Computed values

r²SCAN run on TiVCAs (space group P-3m1) (remark: metallic, and in good metals electrons carry most of the heat) finished: bulk/shear modulus ratio = 1.49, longitudinal speed of sound = 7.81 km/s, speed of sound (transverse waves) = 4.65 km/s, vm = 5.14 km/s, θD = 661 K, κ_min = 1.8 W/m-K
r²SCAN run on LaRh2Zn9 (space group I41/amd) (remark: metallic, and in good metals electrons carry most of the heat) finished: bulk/shear modulus ratio = 2.69, longitudinal speed of sound = 4.42 km/s, speed of sound (transverse waves) = 2.20 km/s, vm = 2.47 km/s, θD = 293 K, κ_min = 0.78 W/m-K